Simulation summary

SrMgCu2As2 (P-3m1) was studied in PET-OMat-S (machine-learned potential) (remark: without LO-TO splitting), where its highest zone-center phonon frequency equals 244 cm-1.
Ir$_3$Mg (Imm2, no. 44) ((001) plane strained biaxially by -2.25%, remaining dimensions unchanged) was studied in HSEsol, where its theoretical band gap equals 0.00 eV.